Calculated properties

[r2SCAN] amorphous ternary oxide containing indium and gallium in a mole ratio of 2 to 1, O atom (bonded to 2 In and 1 Ga; 2.57 Å from the defect) at interstitial H (charge -1; as H on metal; nearest metals In at 1.9 Å, In at 1.9 Å, Ga at 2.6 Å, In at 3.2 Å and Ga at 3.3 Å) (remark: not checked against measurements; a learned potential made the glass; usually not the lowest form at this charge; includes a lasting rearrangement of the glass; without the cell's charged background, about 0.2 eV higher per unit of positive charge; with the core hole its sign may differ): initial-state O 1s core-level binding energy shift relative to the O average in the defect-free film = -0.87 eV, ΔEB(O 1s, initial state) with respect to the same site in the defect-free cell = -0.16 eV
[r2SCAN] amorphous multicomponent oxide with In, Ga and Zn cations in a mole ratio of 2:3:1, O atom (bonded to 3 Ga; 2.92 Å from the defect) at interstitial H (charge +1; as a hydroxyl; nearest metals Ga at 2.3 Å, Ga at 2.5 Å, Ga at 2.5 Å, Ga at 2.9 Å and Zn at 3.0 Å) (remark: not checked against measurements; a learned potential made the glass; includes a lasting rearrangement of the glass; without the cell's charged background, about 0.2 eV higher per unit of positive charge; with the core hole its sign may differ): initial-state O 1s core-level binding energy shift relative to the O average in the defect-free film = 0.60 eV, ΔEB(O 1s, initial state) with respect to the same site in the defect-free cell = 0.37 eV
[r2SCAN] amorphous In-Ga-Zn oxide (In:Ga:Zn = 3:2:1), O atom (bonded to 2 In and 1 Ga; to 2 In, 1 Ga and 1 Zn without the defect; 2.59 Å from the defect) at an O vacancy holding one H (charge -1; as H on metal; the missing O was bonded to 1 In, 1 Ga and 1 Zn; nearest metals In at 1.7 Å, Ga at 1.8 Å, Ga at 2.7 Å, Ga at 3.1 Å and In at 3.7 Å) (remark: not checked against measurements; a learned potential made the glass; metals trap two of the electrons, and in HSE06 such forms are almost never as stable as charge +1; includes a lasting rearrangement of the glass; without the cell's charged background, about 0.2 eV higher per unit of positive charge; with the core hole its sign may differ): initial-state O 1s core-level binding energy shift relative to the O average in the defect-free film = -0.37 eV, ΔEB(O 1s, initial state) with respect to the same site in the defect-free cell = -0.40 eV
[r2SCAN] amorphous In-Ga-Zn oxide (In:Ga:Zn = 1:4:1), O atom (bonded to 3 Ga; 3.21 Å from the defect) at an O vacancy (charge 0; the missing O was bonded to 1 In, 2 Ga and 1 Zn; nearest metals Ga at 1.5 Å, Zn at 1.7 Å, Ga at 2.3 Å, In at 2.3 Å and Ga at 3.5 Å) (remark: not checked against measurements; a learned potential made the glass; with the core hole its sign may differ): initial-state O 1s core-level binding energy shift relative to the O average in the defect-free film = -0.36 eV, ΔEB(O 1s, initial state) with respect to the same site in the defect-free cell = -0.34 eV
[r2SCAN] amorphous Ga-Zn oxide (Ga:Zn = 5:1), O atom (bonded to 3 Ga; to 3 Ga and 1 Zn without the defect; 2.64 Å from the defect) at interstitial H (charge +1; as a hydroxyl; nearest metals Ga at 2.3 Å, Ga at 2.5 Å, Zn at 2.6 Å, Ga at 2.6 Å and Zn at 3.1 Å) (remark: not checked against measurements; a learned potential made the glass; without the cell's charged background, about 0.2 eV higher per unit of positive charge; with the core hole its sign may differ): initial-state O 1s core-level binding energy shift relative to the O average in the defect-free film = 0.59 eV, ΔEB(O 1s, initial state) with respect to the same site in the defect-free cell = 0.07 eV
[r2SCAN] amorphous Ga2O3, O atom (bonded to 3 Ga; 2.51 Å from the defect) at interstitial H (charge -1; as H on metal; nearest metals Ga at 1.6 Å, Ga at 1.8 Å, Ga at 2.8 Å, Ga at 2.9 Å and Ga at 3.0 Å) (remark: not checked against measurements; a learned potential made the glass; usually not the lowest form at this charge; without the cell's charged background, about 0.2 eV higher per unit of positive charge; with the core hole its sign may differ): initial-state O 1s core-level binding energy shift relative to the O average in the defect-free film = 0.63 eV, ΔEB(O 1s, initial state) with respect to the same site in the defect-free cell = 0.17 eV
[r2SCAN] amorphous ternary oxide containing gallium and zinc in a mole ratio of 2 to 1, O atom (bonded to 2 Ga and 1 Zn; 2.80 Å from the defect) at interstitial H (charge +1; as a hydroxyl; nearest metals Ga at 2.2 Å, Ga at 2.4 Å, Ga at 2.6 Å, Ga at 3.1 Å and Zn at 3.3 Å) (remark: not checked against measurements; a learned potential made the glass; without the cell's charged background, about 0.2 eV higher per unit of positive charge; with the core hole its sign may differ): initial-state O 1s core-level binding energy shift relative to the O average in the defect-free film = 0.24 eV, ΔEB(O 1s, initial state) with respect to the same site in the defect-free cell = -0.20 eV